DFT results

Calculations on Cl interstitial in amorphous In-Ga-Zn-O (In:Ga:Zn = 1:2:1) (mean of the values at the individual sites) with r2SCAN + transition-state theory (remark: a learned potential made the glass; not checked against measurements; a lower hop is often missed; one hop doesn't show how mobile it is) yield a log10 of the lowest-barrier hop's rate per second (charge -1, Cl moves to another place, at 100 °C) of -4.7, a log10 of the lowest-barrier hop's rate per second (charge -1, Cl moves to another place, at 250 °C) of 0.3 and a log10 of the lowest-barrier hop's rate per second (charge -1, Cl moves to another place, at 400 °C) of 3.1.